Crystal & Space group & System & Theory & Remark & Result \\
\hline
Co1 Ge1 Ni1 & - & (10$\bar{1}$0)-oriented slab, with a thickness of about 11 Å, orientation given in the ordered crystal's own axes & PBEsol & doubtful & density of states within about 0.2 eV of the Fermi level 1.033 states/eV per atom; spin polarisation near the Fermi level -31.76 %; largest spin moment on one atom 1.205 μB \\
N5 Zr4 & I4/m & (1 0 0)-oriented surface, 10.8-Å-thick slab & r²SCAN & - & density of states within about 0.2 eV of the Fermi level 0.156 states/eV per atom \\
Al1 In2 & C2/c & (0 0 1)-oriented surface, 13.3-Å-thick slab & MGGAC & - & density of states within about 0.2 eV of the Fermi level 0.411 states/eV per atom \\
Co3Si & Cmcm & (001) surface, 7.3 Å film & PBEsol & - & density of states within about 0.2 eV of the Fermi level 1.135 states/eV per atom; spin polarisation near the Fermi level -38.66 %; largest spin moment on one atom 1.739 μB \\
Al1 Nb5 Sn2 & I4/mcm & (1 0 1)-oriented surface, 9.2-Å-thick slab & r²SCAN & - & density of states within about 0.2 eV of the Fermi level 0.650 states/eV per atom \\
Al5 Co1 Ru4 & P4/mmm & (1 1 0)-oriented surface, 8.3-Å-thick slab & HSE06 & - & density of states within about 0.2 eV of the Fermi level 0.538 states/eV per atom \\
Fe1 Nb1 S5 & P2$_1$/m & two-dimensional structure, thickness 1 layer & r²SCAN+rVV10 & - & density of states within about 0.2 eV of the Fermi level 0.277 states/eV per atom; spin polarisation near the Fermi level -61.61 %; largest spin moment on one atom 1.613 μB \\
In1 Ta3 & P4/mmm & (1 1 0)-oriented surface, 9.6-Å-thick slab & HSE06 & - & density of states within about 0.2 eV of the Fermi level 0.557 states/eV per atom \\